Calculated properties

monoclinic hafnium oxide (P2_1/c, no. 14), Os-on-Hf substitution (OsHf), charge +2, spin 1, about C1 symmetry, nucleus: O with 1 Os at 1.97 Å and 2 Hf at 2.12 Å, 1.97 Å from the atom with the most spin
functional: PBEsol on HSE06 geometries
isotropic hyperfine parameter a for ¹⁷O: -3.56 MHz
anisotropic ¹⁷O hyperfine coupling constant b (A∥ = a + 2b): -3.93 MHz
oxygen-17 quadrupole coupling constant (QCC): -5.10 MHz
Voronoi atomic spin population ρ: 0.063 electrons

tetragonal PbTiO3 (P4mm), Br on O's site, on the 1b site with 1 Ti neighbours at a mean 1.76 Å, in the growth that favours it most, with chemical potentials relative to the elements of -1.69 eV for Br and -2.69 eV for O
functional: r2SCAN with HSE06 band edges
remark: not checked against measurements
formation energy at the VBM for charge state +1: 0.60 eV
formation energy (EF = Eg/2): 2.12 eV

bond-breaking step CH3CH(CH3)OH* → CH3CH(CH3)O* + H* on chlorine-precovered ruthenium (0001), 5.9 Cl nm⁻², 1.02 nm² cell
functional: harmonic transition-state theory on optB88-vdW//rev-vdW-DF2
remark: the same calculation in rev-vdW-DF2 missed its lab check on clean surfaces' barriers; any barrier to entering the layer is left out; may be too fast, as any rise to the separated fragments isn't counted
log10 of the unblocked reaction probability per gas-surface encounter at 300 °C (no blocking by the layer): -2.2

intermediate of the gas-phase oxidative addition Rh(MeCp) + GeH4 → RhH(GeH3)(MeCp), triplet, with both the old and the new bonds
functional: ωB97M-V//ωB97X-D3(BJ)
remark: not checked against measurements
enthalpy relative to the separated reactants at 298 K: -104.6 kJ/mol

clean AlN(10-10) surface, etch step *AlCl + Cl2(g) → *AlCl-Cl + Cl (on 1 Al), where Cl is shared with Al (Cl2 splitting its Cl-Cl bond; once the site has reacted with 1 Cl2), 0.93 nm² cell
functional: r2SCAN+rVV10
remark: the saddle covers only a later part of the step
Al-Cl distance at the transition state (a bond that the reaction forms): 2.87 Å
scissile Cl–Cl bond length in the transition-state geometry: 4.16 Å

bilayer van der Waals heterostructure of MgCl2 on GaS with parallel AbbA BcA stacking, sites lettered from the bottom, anions in capitals, strained to a common lattice
functional: optB86b-vdW
remark: not checked against measurements
d_int (distance between the layers' facing atomic planes): 3.146 Å
electrostatic potential of the top vacuum region relative to the bottom one: 107.9 mV
in-plane rigid-layer mode frequency: 17.9 cm-1
LB mode frequency (rigid-layer approximation): 38.0 cm-1

amorphous oxide of Ga and Zn in the atomic ratio 1:5, Zn atom (bonded to 4 O; 3.68 Å from the defect) at an O vacancy holding one H (charge +1; as H on metal; the missing O was bonded to 1 Ga and 3 Zn; nearest metals Zn at 1.7 Å, Zn at 2.1 Å, Zn at 2.2 Å, Ga at 3.0 Å and Zn at 3.4 Å)
functional: r2SCAN
remark: such values missed their lab check; a learned potential made the glass; the sign means little, as η is near 1
⁶⁷Zn NMR quadrupolar coupling parameter C_Q: -17.2 MHz
η (EFG): 0.97

surface reaction CHCNH* → CHCN* + H* over θ-CuAl2(101) (Al/Cu termination)
functional: harmonic transition-state theory on optB88-vdW//rev-vdW-DF2
remark: the same calculation in rev-vdW-DF2 missed its lab check on barriers
log10 k_fwd (s⁻¹) at 200 °C: 3.1
log10 k_fwd (s⁻¹) at 300 °C: 5.0
log10 k_fwd (s⁻¹) at 400 °C: 6.4
log10 of the reverse rate constant in s⁻¹ at 300 °C, per site at unit coverages: 0.9

clean In0.5Ga0.5As(110), C atom (bonded to 2 O and C) of intact adsorbed acetic acid, coverage 0.69 per nm²
functional: PBEsol ΔSCF on r2SCAN+rVV10 geometries
remark: not checked against measurements; the alloy is an ordered stand-in; less sure, as electrons probably drifted into a level that the hole pulls down
C 1s binding energy minus that of C bonded to 2 O and C in gaseous AcOH: -1.94 eV

Ru(CH3CH(CH2)CH3)Cl3 adsorbed on a (110)-oriented RuAl substrate with a mixed Al/Ru terminating layer
functional: rev-vdW-DF2
carbon–hydrogen bond length in the adsorbate: 1.23 Å
longest C–C bond in the adsorbed species: 1.54 Å
max. Ru-Cl bond length (adsorbate): 2.48 Å

quartz (silica) (P3_221, no. 154), S–Sn complex (SO–SnSi), in its lowest form at each charge
functional: DD-r2SCAN
remark: the supercell may bias an open shell's anisotropy; not checked against measurements
minimum eigenvalue of the elastic dipole tensor P(q = -1), electron chemical potential at the VBM (positive for a defect that expands the host): 6.6 eV
middle principal elastic dipole moment at charge -1, Fermi level at VBM (sign convention: positive expands the crystal): 12.9 eV
largest eigenvalue of the defect force-dipole tensor at charge -1, with the Fermi level at the valence band edge (positive when the defect expands the lattice): 15.8 eV

C dangling-bond centre (C adatom, hollow site, three Si neighbours) near the SiO2 interface of polar-face 4H-SiC, model 3, 0.5 Å into the amorphous SiO2 from interface 1, the Si face, (0001), of 4H-SiC against SiO2, total charge 0, reaction: C• + H2 → C-H + H
functional: HISS
remark: one path at one site in one model; the products have a lower arrangement; the same calculation in HSE06 missed its lab check
energy of the final state with respect to the neutral dangling bond plus free H2: 0.01 eV

tetragonal (P42/nmc) HfO2 with Y on 3.12% of the cation sites and P on 3.12% of the cation sites, stress-free, one quasi-random Hf30YPO64 cell
functional: HSE06
remark: not checked against measurements; the tetragonal cell is distorted, and is tetragonal only on average
calculated band gap (counting any defect levels): 6.2 eV

amorphous multicomponent oxide with In, Ga and Zn cations in a mole ratio of 1:3:2, O atom (neighbours Zn at 1.84 Å (which has 4 O), Ga at 1.96 Å (4 O), In at 2.11 Å (5 O), Zn at 2.16 Å (5 O); 2.35 Å from the defect) at interstitial H (charge -1; as H on metal; nearest metals Ga at 1.8 Å, In at 2.1 Å, Ga at 2.5 Å, Zn at 2.6 Å and Ga at 2.6 Å)
functional: r2SCAN ΔSCF
remark: not checked against measurements; a learned potential made the glass; usually not the lowest form at this charge; without the cell's charged background, about 0.2 eV higher per unit of positive charge
O 1s binding energy relative to the average for oxygen in the defect-free film: -0.69 eV

bare amorphous-InGaZnO4 surface, band of the symmetric Zn-C stretch of CH3 bonded to two Zn (one mode per cell) at the reacting site after the step AlMe2* → AlMe* + Me* (earlier: AlMe3 monomer dissociates at its bond to Me), 1.2 nm² cell
functional: rev-vdW-DF2
remark: such values missed their lab check in r2SCAN+rVV10; one small patch, and a learned potential made the glass; the product may have lower forms
ν̃_harm: 455 cm-1

clean GaN(10-10), Xe atom (bonded to 2 F) of intact adsorbed XeF2, coverage 1.01 per nm²
functional: r2SCAN ΔSCF on r2SCAN+rVV10 geometries
remark: its lab check passed, but had no case like this; at best metastable, as a reacted form is lower; less sure, as electrons probably drifted into a level that the hole pulls down
Xe 3d5/2 BE (vs. E_vac of the adsorbate-free surface, one-point calibration to experiment): 675.73 eV

tetragonal rutile tin dioxide, N-on-O substitution (NO), net spin 2 μB at charge +3 and 1 μB at charge +2
functional: DD-r2SCAN + one-dimensional multiphonon theory with HSE06 coupling
remark: it has rearranged away from the named sites; one charge is never the lowest (negative U); from an extrapolated curve; other routes probably dominate; depends on where the coupling is taken; such values missed their lab check badly, and real capture can be far faster
electron-capture cross section of the +3 charge state at 300 K, direct multiphonon process: 5.1e-16 cm²

gaseous Al(iPr)Cl, name: chloro(isopropyl)aluminium
functional: G0W0@ωB97X-D3(BJ)//ωB97X-D3(BJ)
remark: not checked against measurements
ionization energy of occupied level 7, counted from the highest, degenerate levels grouped: 13.6 eV
ionization energy of occupied level 8, counted from the highest, degenerate levels grouped: 13.9 eV
ionization energy of occupied level 9, counted from the highest, degenerate levels grouped: 13.9 eV
ionization energy of occupied level 10, counted from the highest, degenerate levels grouped: 14.3 eV
ionization energy of occupied level 11, counted from the highest, degenerate levels grouped: 15.4 eV
ionization energy of occupied level 12, counted from the highest, degenerate levels grouped: 15.8 eV

O vacancy with added H and OH near the interface of SiO2 on Si(001) (model 3), 0.4 Å into the amorphous SiO2 from interface 1
functional: r2SCAN
remark: one site in one model; a lower structure may be missing; its depth differs with its charge; not checked against measurements
ΔE_rxn for passivation against H2 and O2 molecules at a mid-gap EF of Si (negative exothermic): -3.95 eV
passivation reaction energy (negative if exothermic) from H2O (Fermi level at mid-gap of Si): -1.47 eV

SiGe (F-43m) at a substitutional Se doping level of 3.7×10²⁰ cm⁻³ (Ge-site dopant fraction x = 1.56%), ordered alloy, periodic array of neutral dopants, at the undoped r2SCAN lattice, no spin-orbit coupling
functional: LAK on r2SCAN geometries
remark: not checked against measurements; its carriers are neither clearly free nor bound; the conduction band edge is ill-defined
energy shift on doping of the lowest component of the split conduction band minimum: -0.238 eV
spectral weight of the lowest CBM-derived level: 38 %
ΔE of the second-lowest split CBM level (doped minus undoped): 0.022 eV
unfolded spectral weight of the second-lowest component of the split conduction band minimum: 32 %
change in energy on doping of the third-lowest component of the split conduction band edge: 0.168 eV
spectral weight of the third-lowest CBM-derived level: 29 %

4H-silicon carbide, B–Ga complex (BSi–GaSi), 4H polytype, charge -1, spin 1/2, on the hexagonal site of Si and the hexagonal site of Si, about C1 symmetry, nucleus: C with 1 B at 1.67 Å, 2 Si at 1.89 Å and 1 Ga at 2.15 Å, with the most spin
functional: r2SCAN on HSE06 geometries
remark: in a test radical the isotropic part was over 25% off the all-electron value
isotropic HFCC for ¹³C: 57.8 MHz
dipolar ¹³C hyperfine coupling constant T (A∥ = a_iso + 2T): 33.7 MHz

*CH3C(O)O + *O → *CH2C(O)O + *OH on Ir(100)
functional: optB88-vdW//rev-vdW-DF2
remark: not checked against measurements
ΔE_rxn (species adsorbed separately): -0.02 eV

monoclinic ZrO2 (P21/c), N on O's site next to Ti on Zr's site, charge +2, spin 1/2, on the O site with 3 Zr at a mean 2.09 Å, about C1 symmetry, nucleus: O with 3 Zr at 2.05 to 2.14 Å, 2.83 Å from the atom with the most spin
functional: PBEsol on HSE06 geometries
isotropic hyperfine parameter a for ¹⁷O: -4.75 MHz
anisotropic ¹⁷O hyperfine coupling constant b (A∥ = a + 2b): -3.41 MHz
oxygen-17 quadrupole coupling constant (QCC): -0.70 MHz
Voronoi atomic spin population ρ: 0.021 electrons

zincblende cadmium telluride, Ni-on-Cd substitution (NiCd), net spin 2 μB at charge 0 and 1 μB at charge -1
functional: HSE06
remark: such barriers missed their lab check, and real ones can be far lower
classical barrier to electron trapping by the defect in charge state 0, from configuration-coordinate curves: 0.10 eV
Marcus electron-capture barrier, q = 0: 0.09 eV
Marcus activation energy for hole capture by the defect in charge state -1: 1.33 eV